Computed values

| compound | symmetry | system | method | remark | substitution energy [eV] |
|---|---|---|---|---|---|
| WTaSi4 | Cmmm | niobium atom occupying a tantalum lattice site, 1 out of 6 | DFT-PBEsol | - | -0.22 |
| zinc-blende CdS | F-43m | In substituting for Cd, 1 in 16 | DFT-PBEsol | doubtful | 0.70 |
| Cr2ZnS4 | I4_1/amd | indium atom occupying a zinc lattice site, 1 out of 4 | SevenNet-0 (machine-learned potential) | - | 0.50 |
| PdK2Cl4 | P4/mmm | strontium atom occupying a potassium lattice site, 1 out of 8 | DFT-PBEsol | doubtful: it includes the strain energy of another functional's geometry | -1.65 |
| Al2Ga4InSb7 | P1 | magnesium atom occupying an aluminum lattice site (site 2 of 2), 1 out of 4 | MACE-MPA-0+D3(BJ) (machine-learned potential) | - | -0.05 |
| Cs2PdCl4 | P4/mmm | In substituting for Pd, 1 in 4 | MACE-MPA-0 (machine-learned potential) | - | -0.69 |
| B2NAs | P-4m2 | sulfur atom occupying an arsenic lattice site, 1 out of 8 | DFT (LDA) | doubtful: it includes the strain energy of another functional's geometry | -0.45 |
| HgNa3 | I4/mmm | lutetium atom occupying a sodium lattice site (next to 4 Hg and 4 Na), 1 out of 24 | SCAN | doubtful: it includes the strain energy of another functional's geometry | 0.19 |
| Ga2InN3 | P6_3mc | magnesium atom occupying a gallium lattice site (site 2 of 2), 1 out of 12 | DFT-PBEsol | - | 0.80 |
| SnSi2CGe2 | P3m1 | aluminum atom occupying a tin lattice site, 1 out of 4 | DFT-PBE | doubtful: it includes the strain energy of another functional's geometry | -0.87 |
| AlInCdO4 | Imma | gallium atom occupying a cadmium lattice site, 1 out of 4 | vdW-DF2 | doubtful: it includes the strain energy of another functional's geometry | 0.28 |
| Al4CuNi3 | P4/mmm | palladium atom occupying a nickel lattice site (site 2 of 3), 1 out of 12 | DFT-PBE | doubtful: it includes the strain energy of another functional's geometry | -0.32 |
| B2 AlFe | - | zinc atom occupying an aluminum lattice site, 1 out of 16 | DFT-PBEsol | doubtful: it includes the strain energy of another functional's geometry | 1.18 |
| pyrite-type PtAs2 | - | palladium atom occupying a platinum lattice site, 1 out of 8 | LAK | doubtful: it includes the strain energy of another functional's geometry | 1.03 |
| AgHF2 | R-3m | lead atom occupying a silver lattice site, 1 out of 8 | DFT-PBEsol | - | -1.13 |
| Al2MgO4 | I4_1/amd | antimony atom occupying a magnesium lattice site, 1 out of 4 | PET-OMat-S (machine-learned potential) | - | 7.47 |